{"formula": "V3Fe", "sg": "Pm-3n", "case": "Mn substituting for Fe, 1 in 8", "xc": "LDA", "remark": "doubtful: it includes the strain energy of another functional's geometry", "substitutional energy [eV]": 0.38}
{"formula": "rhombohedral CaPd4In2Sn", "sg": "No. 166", "case": "neutral Ca antisite on the In site (CaIn), 32-site supercell, all Δμ = 0 relative to the elemental phases", "xc": "r2SCAN", "remark": "doubtful", "E_f [eV]": -0.24}
{"formula": "monoclinic Ta3TiP4", "sg": "No. 5", "xc": "PBEsol", "enthalpy of formation [eV/atom]": -1.04}
{"formula": "L12 Ni3Ge", "case": "Ge-site In (InGe), site fraction 1/8", "xc": "PBEsol+DMFT", "largest long-lived d-shell local moment in the paramagnetic state [μB]": 0.103, "largest equal-time local magnetic moment of any d shell [μB]": 1.006}
{"formula": "hexagonal IrCu3", "sg": "No. 194", "case": "neutral interstitial C atom (C_i), 24-atom supercell", "xc": "PBEsol", "D(E) averaged from about 0.4 eV below to about 0.4 eV above E_F [states/eV per atom]": 0.738}
{"formula": "tetragonal K2AlH5", "sg": "No. 123", "xc": "r2SCAN", "lattice parameter a [Å]": 5.837, "cell length c [Å]": 3.616}
{"formula": "sigma-Ni2P2O7", "case": "(010) face, 14.7 Å slab", "xc": "HSE06", "remark": "not the ground state", "EA [eV]": 3.84}
{"formula": "monoclinic Sr2SiGeF2", "sg": "No. 8", "xc": "LDA", "theoretical VBM–CBM gap [eV]": 0.74}
{"formula": "tetragonal Na2NiH4", "sg": "No. 139", "xc": "r2SCAN", "lattice parameter a [Å]": 3.454, "cell length c [Å]": 11.26}
{"formula": "orthorhombic Sr3Zn2Sn2", "sg": "No. 71", "case": "(010) face, 12.0 Å slab", "xc": "r2SCAN", "remark": "doubtful", "D(E) averaged from about 0.2 eV below to about 0.2 eV above E_F [states/eV per atom]": 0.624}
{"formula": "orthorhombic Fe3B", "sg": "No. 62", "case": "(010) face, 16.3 Å slab", "xc": "HSE06", "remark": "doubtful", "electron work function [eV]": 3.57}
{"formula": "Mg6RhAg", "sg": "I4/mmm", "case": "neutral Ag vacancy, 72-atom cell, from the pure elements", "xc": "HSE06", "remark": "doubtful: it includes the strain energy of another functional's geometry", "E_f [eV]": 0.30}
{"formula": "tetragonal Nb4Mo", "sg": "No. 87", "case": "(110) face, 5.1 Å slab", "xc": "HSE12", "remark": "doubtful: it includes the strain energy of another functional's geometry", "specific surface energy [J/m2]": 2.76}
{"formula": "tetragonal CaCoNiGe2", "sg": "No. 119", "case": "(100) face, 7.9 Å slab", "xc": "PBEsol", "net magnetization [μB/atom]": 0.00}
{"formula": "tetragonal VCoPt14", "sg": "No. 123", "case": "neutral Co antisite on the Pt site (Co_Pt) (site 3 of 5), 32-atom supercell", "xc": "r2SCAN", "remark": "doubtful", "D(E) averaged from about 0.4 eV below to about 0.4 eV above E_F [states/eV per atom]": 1.086, "M_tot per cell [μB]": 12.85}
{"formula": "monoclinic Al3PSb2", "sg": "No. 6", "case": "neutral interstitial O atom (O_i), 48-site supercell, all Δμ = 0 relative to the elemental phases", "xc": "MS-PBEl", "remark": "doubtful: it includes the strain energy of another functional's geometry", "E_f [eV]": -2.47}
{"formula": "tetragonal V3Fe2", "sg": "No. 123", "case": "(110) face, 8.1 Å slab", "xc": "PBEsol", "D(E) averaged from about 0.2 eV below to about 0.2 eV above E_F [states/eV per atom]": 1.061, "degree of spin polarisation around E_F [%]": 0.18, "largest on-site spin moment [μB]": 0.380}
{"formula": "monoclinic Pd2Au16In9", "sg": "No. 8", "case": "middle dopant pair", "xc": "r²SCAN+SOC", "D(E) averaged from about 0.4 eV below to about 0.4 eV above E_F [states/eV per atom]": 0.315}
{"formula": "hexagonal AuIn", "sg": "No. 194", "case": "(10-10) face, 3.7 Å slab", "xc": "HISS+SOC", "electron work function [eV]": 4.17}
{"formula": "tetragonal Y2CrAgC", "sg": "No. 123", "xc": "PBEsol", "D(E) averaged from about 0.4 eV below to about 0.4 eV above E_F [states/eV per atom]": 0.581, "degree of spin polarisation around E_F [%]": -15.99, "largest on-site spin moment [μB]": 1.953}
{"formula": "orthorhombic AuSbTe2", "sg": "No. 65", "case": "neutral Te antisite on the Sb site (TeSb), 32-site supercell, all Δμ = 0 relative to the elemental phases", "xc": "AM05", "remark": "doubtful: it includes the strain energy of another functional's geometry", "E_f [eV]": -0.06}
{"formula": "Ti3Ta2Al2C3", "sg": "R3m", "case": "Hg substituting for Al (next to 6 Al, 3 Ta and 3 Ti), 1 in 8", "xc": "HISS", "D(E) averaged from about 0.4 eV below to about 0.4 eV above E_F [states/eV per atom]": 0.247}
{"formula": "tetragonal ScHfRuCo", "sg": "No. 99", "case": "(110) face, 8.9 Å slab", "xc": "PBEsol", "specific surface energy [J/m2]": 2.25}
{"formula": "tetragonal MgLaRhGe2", "sg": "No. 119", "case": "(100) face, 8.3 Å slab", "xc": "PBEsol", "electron work function [eV]": 3.39}